formula & symmetry & case & theory & remark & surface energy [J/m2] \\
\hline
pyrochlore La2Ti2O7 & Fd-3m & (110) surface & r2SCAN meta-GGA & - & 0.9 \\
scandium oxide ScO & No. 59 & (101) facet & r2SCAN meta-GGA & - & 0.9 \\
orthorhombic LaGaO$_3$ & No. 62 & (001) facet & r2SCAN meta-GGA & - & 1.4 \\
magnesium cadmium zinc oxide MgCdZn$_2$O$_4$ & No. 31 & (110) facet & r2SCAN meta-GGA & - & 1.1 \\
LuZn3GaO6 & R3m & (11-20) surface & r2SCAN meta-GGA & - & 1.2 \\
InAl3P4 & P-43m & (100) surface & r2SCAN meta-GGA & - & 1.3 \\
Na$_8$BeAl$_4$Si$_7$O$_{24}$Cl$_2$ & No. 81 & (111) facet & r2SCAN meta-GGA & may be polar & 1.1 \\
LaAsTe & No. 62 & (111) facet & r²SCAN+rVV10 & - & 0.8 \\
NbCrSi & P-62m & (20-21) surface, no spin & DFT (PBEsol) & - & 2.9 \\
Ta-Be-Zn compound Ta$_2$Be$_3$Zn & No. 194 & (11$\bar{2}$1) facet & r²SCAN+rVV10 & - & 3.1 \\
Ca-Ni compound Ca$_8$Ni & No. 225 & (100) facet, without spin polarization & r2SCAN meta-GGA & - & 0.5 \\
defect chalcopyrite ZnGa$_2$S$_4$ & No. 82 & (103) facet & r²SCAN+rVV10 & - & 0.8 \\
Ba-Pd-Sn compound BaPdSn$_3$ & No. 107 & (112) facet & r2SCAN meta-GGA & - & 0.6 \\
Zr$_5$Si$_3$B & No. 193 & (0001) facet & r2SCAN meta-GGA & - & 1.9 \\
Li-Ni-Ga compound Li$_2$NiGa & No. 216 & (331) facet, without spin polarization & r2SCAN meta-GGA & - & 1.0 \\
Mn$_3$TeO$_6$ & No. 148 & (10$\bar{1}$1) facet & r2SCAN meta-GGA & - & 0.7 \\
thortveitite-type Ca2As2O7 & C2/m & (001) surface & r2SCAN meta-GGA & - & 0.8 \\
V3GaN & Cmcm & (131) surface & r2SCAN meta-GGA & - & 2.2 \\
Mn-Ga compound Mn$_5$Ga$_3$ & No. 193 & (11$\bar{2}$2) facet & r2SCAN meta-GGA & - & 1.4 \\
AgCu$_2$PS$_4$ & No. 31 & (230) facet & r²SCAN+rVV10 & - & 0.5 \\
magnesium mercury selenide Mg$_3$Hg$_2$Se$_5$ & No. 119 & (001) facet & r²SCAN+rVV10 & may be polar & 1.4 \\
Na5Pd2Tl5 & C2/m & (31-2) surface & r2SCAN meta-GGA & - & 0.2 \\
Nb-Pd compound Nb$_3$Pd & No. 223 & (210) facet & r2SCAN meta-GGA & - & 2.5 \\
As$_2$SeS$_2$ & No. 166 & (0001) facet & r²SCAN+rVV10 & - & 0.2 \\
calcium gold phosphide CaAuP & No. 194 & (11$\bar{2}$4) facet & DFT (PBEsol) & - & 0.8 \\
zirconium mercury oxide Zr$_3$HgO & No. 221 & (111) facet & DFT (PBEsol) & - & 1.7 \\
scandium titanium nitride Sc$_2$TiN$_3$ & No. 139 & (001) facet & r2SCAN meta-GGA & - & 1.3 \\
tantalum cobalt carbide Ta$_4$CoC$_2$ & No. 63 & (001) facet & r2SCAN meta-GGA & - & 3.0 \\
Zn2HfO4 & P4122 & (110) surface & r2SCAN meta-GGA & - & 1.2 \\
Cu$_2$SiTe$_2$Se & No. 36 & (021) facet & r²SCAN+rVV10 & may be polar & 0.5 \\
Cd$_4$TeS$_3$ & No. 121 & (001) facet & r²SCAN+rVV10 & - & 0.6 \\
barium gallium aluminum oxide BaGaAlO$_4$ & No. 5 & (100) facet & r2SCAN meta-GGA & - & 1.2 \\